At the r2SCAN+rVV10 level, B4 CaO with 4 Be_Ca per 16 f.u. (P1, one SQS, σij = 0) (remark: not checked against measurements; the wurtzite cell is probably only metastable; the wurtzite cell's phonons weren't tested) shows a shortest crystallographic axis length of 3.367 angstrom, an intermediate lattice parameter of 3.639 angstrom, a largest of the lattice constants a, b and c of 4.545 angstrom, a formula-unit volume of 26.49 Å^3 and a Δr_max from ideal atomic positions of 1.33 angstrom.